DFT-LDA run on MoVS4 (P-6m2) finished: net magnetization = 0.05 Bohr magnetons per atom
PET-OMat-S (machine-learned potential) run on PtSiW (Pnma) (remark: without LO-TO splitting) finished: top zone-centre optical mode = 426 cm-1
r²SCAN run on FeMnNi3Pd3 (Pmmm) finished: near-Fermi-level density of states (DOS, window half-width ≈ 0.2 eV) = 0.473 states/eV per atom, spin polarization near EF = -43.36 %, maximum local spin moment = 3.990 Bohr magnetons
GGA-PBE run on Bi2S3Sb2SeTe2, two-dimensional structure finished: conduction band minimum below the vacuum level = 4.94 eV